Simulation summary

Task: estimate the r²SCAN result for an O atom (of a hydroxyl; neighbours Ga at 1.95 Å (which has 4 O), Ga at 1.99 Å (5 O); H at 0.977 Å; 0.98 Å from the defect) at interstitial H (charge +1; as a hydroxyl; nearest metals Ga at 2.5 Å, Ga at 2.5 Å, Zn at 2.6 Å, Zn at 2.9 Å and Ga at 3.1 Å) in non-crystalline Ga-Zn oxide of metal composition Ga:Zn = 5:1 (remark: not checked against measurements; a learned potential made the glass; without the cell's charged background, about 0.2 eV higher per unit of positive charge; with the core hole its sign may differ).
Answer: O 1s binding energy shift in the initial-state approximation, relative to the O mean in the pristine film 1.19 eV and initial-state chemical shift of the O 1s XPS binding energy from the same atom's defect-free value 1.48 eV